PET-OMAD-S (machine-learned potential) gives Br4 Li1 Na1 Sr1 (Cm, No. 8) (remark: doubtful: the cell and its end members may not have kept one structure) an energy of mixing from Li2SrBr4 and Na2SrBr4 in the C2/m structure of 8.556 meV/atom.